DFT results

a regular Ga-O bond near the interface of amorphous Al2O3 on amorphous InGaZnO4 (2.3 Å into the amorphous InGaZnO4 from interface 1, total charge 0, reaction: among the atoms of Ga-O + HF, a step that breaks Ga-O and O-H and forms O-H) was studied in r2SCAN meta-GGA (remark: one path at one site in one model; not checked against measurements), where its ΔE_rxn equals -0.16 eV. Sc-doped antipolar orthorhombic Pbca ZrO2 with 6.25% Sc on the cation sites and 1.56% charge-compensating O vacancies on the O sites (epitaxial constraint: polar phase (111), biaxial strain -1%, orientation of lowest energy for this phase, 1 SQS, Zr30Sc2O63) was studied in r²SCAN+rVV10, where its Q_Bader(Sc), mean equals 2.11 e, its Q_Bader(Zr), mean equals 2.69 e and its Q_Bader(O), mean equals -1.35 e. Within RPBE, a single Ir adatom on fcc Co(100) is found to have a dTS(ad–Co), shortest, lowest-barrier hop of 2.30 angstrom, a vertical distance above the clean surface's outermost atom at the saddle of the minimum-barrier hop of 1.81 angstrom, a Bader charge in the transition state (TS) of the easiest hop of -0.46 e and a Hirshfeld spin moment (absolute value) of the diffusing adatom at the top of the lowest hopping barrier of 1.53 Bohr magnetons. Within ωB97M-V//ωB97X-D3(BJ), the gas-phase dissociative electron attachment e⁻ + InMe2(OH2) → InMe2⁻ + H2O (remark: not checked against measurements) is found to have a thermodynamic threshold (T = 0 K) of -0.93 eV. An H atom (neighbours In at 1.89 Å (which has 5 O), In at 2.04 Å (5 O); nearest O at 2.42 and 2.49 Å) at interstitial H (charge -1; as H on metal; nearest metals In at 1.9 Å, In at 2.0 Å, Ga at 2.7 Å, Ga at 2.8 Å and Zn at 3.0 Å) in amorphous InGaZnO4 (cooled at 3 K/ps) was studied in r2SCAN meta-GGA (remark: such values missed their lab check, which had only other elements; a learned potential made the glass; usually not the lowest form at this charge), where its electric quadrupole coupling constant C_Q of the ²H nucleus equals 0.035 MHz and its EFG asymmetry parameter η equals 0.67. the reaction Al(dmap)(CH3)* → Al(CH3)* + dmap* on Al/Ni-terminated NiAl(110) (dmap: 1-dimethylamino-2-propoxide) was studied in rev-vdW-DF2 (remark: this method missed its lab check; no saddle was found on the path), where its maximum energy along the proposed reaction path, relative to the adsorbed reactant equals 0.91 eV. Within ωB97M-V//ωB97X-D3(BJ), the ZrCl2(OAc)⁻ + Cl dissociation channel of isolated ZrCl3(OAc)⁻ (remark: not checked against measurements; a ground state's spin is unsure; spin-contaminated) is found to have a dissociation energy D_0 of 5.06 eV. Within r²SCAN+rVV10//rev-vdW-DF2, the elementary step WO2I2* + * → WO2I* + I* on tetragonal WSi2(112) with Si termination (remark: the same calculation in rev-vdW-DF2 missed its lab check; the surface itself rearranges; the saddle is mainly another motion than the bond's breaking) is found to have a forward barrier Ea,fwd, referenced to the adsorbed reactant of 0.00 eV.